Simulation summary

Crystal; Method; Remark; Activation barrier relative to the adsorbed reactant [eV]
elementary step CHOH* → HCO* + H* on the Si-terminated (011) surface of PtSi (axes b < a < c); optB88-vdW//rev-vdW-DF2; the same calculation in rev-vdW-DF2 missed its lab check; 0.41
the reaction MoO* → Mo* + O* on Mo(110); optB88-vdW//rev-vdW-DF2; the same calculation in rev-vdW-DF2 missed its lab check; 0.16